DFT results

* manganese aluminum (space group Pm3̄m, cubic), point defect Be_Al, substituted fraction x = 1/16: r2SCAN+rVV10 DOS near E_F (about ±0.4 eV) 0.513 states/eV per atom, degree of spin polarisation around E_F -35.01 %, net magnetic moment of the simulation cell (spin only) 51.91 μ_B, max. atomic spin moment m_s 3.373 μ_B
* L12 NbIr₃, Bi substituting for Ir, 1 in 24: AM05 DOS near E_F (about ±0.4 eV) 0.441 states/eV per atom
* V₁₂Al₃Ge (space group Pmmm, orthorhombic): optB88-vdW DOS near E_F (about ±0.4 eV) 1.357 states/eV per atom
* InGaAlSb3 (space group Amm2), Ge substituting for Al, 1 in 4: PBEsol DOS near E_F (about ±0.4 eV) 0.348 states/eV per atom
* TiPo (space group P63/mmc): r2SCAN+D3(BJ)+SOC DOS near E_F (about ±0.4 eV) 0.953 states/eV per atom
* Mg₂Au₄AgZn (space group P4/mmm, tetragonal): r2SCAN DOS near E_F (about ±0.4 eV) 0.261 states/eV per atom
* La₂Ni₃AgSi₄ (space group P4̄m2, tetragonal), point defect Ag_La×, supercell size: 30 atoms: PBEsol DOS near E_F (about ±0.4 eV) 0.509 states/eV per atom
* CoCuSnBi (space group P3m1, trigonal), point defect Biᵢ×, supercell size: 36 atoms: HSEsol DOS near E_F (about ±0.4 eV) 0.380 states/eV per atom